DFT results

[DD-r2SCAN] wurtzite AlN (space group P63mc), Be on Al's site next to interstitial H, in its lowest form at each charge (remark: the pair may not be bound; not checked against measurements): P_min (q = -2, EF at VBM), lowest principal value of the elastic dipole tensor Pij (P > 0 for expansion) = -7.8 eV, middle principal elastic dipole moment at charge -2, Fermi level at VBM (sign convention: positive expands the crystal) = 6.5 eV, largest principal value of the elastic dipole tensor in charge state -2 with the Fermi level at the VBM (positive for lattice expansion) = 6.9 eV
[harmonic transition-state theory on r2SCAN+rVV10//rev-vdW-DF2] the reaction SiCl2* → SiCl* + Cl* on Sc/Si-terminated ScSi(010) (axes c < a < b) (remark: the same calculation in rev-vdW-DF2 missed its lab check on barriers; a bond is so stretched that an adsorbate may be little more than its pieces; the saddle is mainly another motion than the bond's breaking): base-10 logarithm of the per-site reverse rate constant in s⁻¹ at 300 °C and unit coverages = 0.7